Simulation summary

triclinic C₁₈H₁₄N₂O₃ (space group P1̄, No. 2) was studied in r2SCAN+rVV10 shifted to the HSE06 gap, where its refractive index in the long-wavelength limit equals 1.90, its ε_inf equals 3.61, its refractive index at 589 nm equals 2.00, its Δn (long-wavelength limit) equals 0.631, its Δn(589 nm) equals 0.780 and its Abbe number V_d equals 10.
Within r2SCAN shifted to the HSE06 gap, monoclinic KAu(IO₃)₄ (space group C2, No. 5) is found to have a refractive index in the long-wavelength limit of 2.04, an ε_inf of 4.17, a refractive index at 589 nm of 2.11, a Δn (long-wavelength limit) of 0.210, a Δn(589 nm) of 0.240 and an Abbe number V_d of 20.
rhombohedral francium thallium chloride FrTlCl₂ (space group R3̄m, No. 166) was studied in r2SCAN+rVV10 shifted to the HSE06 gap, where its refractive index in the long-wavelength limit equals 1.81, its ε_inf equals 3.29, its refractive index at 589 nm equals 1.86, its Δn (long-wavelength limit) equals 0.017, its Δn(589 nm) equals 0.018 and its Abbe number V_d equals 27.
Within r2SCAN+rVV10 shifted to the HSE06 gap, monoclinic rubidium samarium actinium selenide Rb₂SmAcSe₄ (space group P2/m, No. 10) is found to have a refractive index in the long-wavelength limit of 2.22, an ε_inf of 4.91, a refractive index at 589 nm of 2.35, a Δn (long-wavelength limit) of 0.109, a Δn(589 nm) of 0.148 and an Abbe number V_d of 11.
Within r2SCAN shifted to the HSE06 gap, trigonal RbY(SeO₄)₂ (space group P3̄m1, No. 164) is found to have a refractive index in the long-wavelength limit of 1.59, an ε_inf of 2.54, a refractive index at 589 nm of 1.61, a Δn (long-wavelength limit) of 0.027, a Δn(589 nm) of 0.027 and an Abbe number V_d of 54.
monoclinic sodium neodymium bismuth sulfide Na₂NdBiS₄ (space group P2/m, No. 10) was studied in r2SCAN shifted to the HSE06 gap, where its refractive index in the long-wavelength limit equals 2.54, its ε_inf equals 6.47, its refractive index at 589 nm equals 2.75, its Δn (long-wavelength limit) equals 0.189, its Δn(589 nm) equals 0.259 and its Abbe number V_d equals 9.3.
Within r2SCAN+rVV10 shifted to the HSE06 gap, Ca2HfSe4 (space group Pbam) is found to have a refractive index in the long-wavelength limit of 2.60, an ε_inf of 6.76, a refractive index at 589 nm of 2.94, a Δn (long-wavelength limit) of 0.114, a Δn(589 nm) of 0.397 and a direct optical absorption onset E_onset at 1 μm⁻¹ of 2.18 eV.
Within r2SCAN shifted to the HSE06 gap, hexagonal cesium mercury fluoride Cs₂HgF₆ (space group P6₃mc, No. 186) is found to have a refractive index in the long-wavelength limit of 1.74, an ε_inf of 3.03, a refractive index at 589 nm of 1.83, a Δn (long-wavelength limit) of 0.031, a Δn(589 nm) of 0.049 and a direct optical absorption onset E_onset at 1 μm⁻¹ of 2.66 eV.
Within r2SCAN shifted to the HSE06 gap, Fr2NaTlF6 (space group Fm-3m) is found to have a refractive index in the long-wavelength limit of 1.59, an ε_inf of 2.54, a refractive index at 589 nm of 1.61, an Abbe number V_d of 57, a direct optical absorption onset E_onset at 1 μm⁻¹ of 5.68 eV and a computed absorption threshold measured from the band-gap energy of 0.17 eV.
Within r2SCAN+rVV10 shifted to the HSE06 gap, Fr2TaBr6 (space group Fm-3m) is found to have a refractive index in the long-wavelength limit of 2.07, an ε_inf of 4.30, a refractive index at 589 nm of 1.83, a direct optical absorption onset E_onset at 1 μm⁻¹ of 1.40 eV, a computed absorption threshold measured from the band-gap energy of 0.11 eV and a direct optical absorption onset E_onset at 10 μm⁻¹ of 1.41 eV.
Within r2SCAN shifted to the HSE06 gap, monoclinic bismuth tungsten oxide Bi₂WO₆ (space group C2/m, No. 12) is found to have a refractive index in the long-wavelength limit of 2.41, an ε_inf of 5.83, a refractive index at 589 nm of 2.52, a Δn (long-wavelength limit) of 0.082, a Δn(589 nm) of 0.108 and an Abbe number V_d of 18.
tetragonal sodium cadmium gallium telluride NaCd₂GaTe₄ (space group I4̄2m, No. 121) was studied in r2SCAN+rVV10 shifted to the HSE06 gap, where its refractive index in the long-wavelength limit equals 2.60, its ε_inf equals 6.75, its refractive index at 589 nm equals 3.00, its Δn (long-wavelength limit) equals 0.021, its Δn(589 nm) equals 0.053 and its direct optical absorption onset E_onset at 1 μm⁻¹ equals 1.97 eV.